DFT results

r²SCAN on r²SCAN+rVV10 geometries gives one Kr atom in compacted SiO2 glass (remark: not checked against measurements; the glass is a bond-switching model) a solution energy at the most stable site (relative to the free gas, negative if bound, median of 5 cells) of 0.56 eV.
r²SCAN on r²SCAN+rVV10 geometries gives one Cl2 molecule in hydrogenated amorphous SiC with 42 atomic percent hydrogen (simulated as Si40C44H60) (remark: not checked against measurements; the glass is a bond-switching model; for the intact gas, which may also react with the glass) a solution energy at the most stable site (relative to the free gas, negative if bound, median of 3 cells) of 0.22 eV.
PBE0-D3(BJ) on r²SCAN+rVV10 geometries predicts that one H2 molecule in amorphous fluorinated silicon oxide (SiOF) with 7 at.% fluorine (simulation cell Si36F8O68) (remark: not checked against measurements; the glass is a bond-switching model) has a solution energy at the most stable site (relative to the free gas, negative if bound, median of 5 cells) of -0.14 eV.
rev-vdW-DF2 on r²SCAN+rVV10 geometries predicts that one HF molecule in a-SiOCN (11 at.% H, Si40O40N18C10H14 supercell) (remark: not checked against measurements; the glass is a bond-switching model; for the intact gas, which may also react with the glass) has a solution energy at the most stable site (relative to the free gas, negative if bound, median of 5 cells) of -0.69 eV.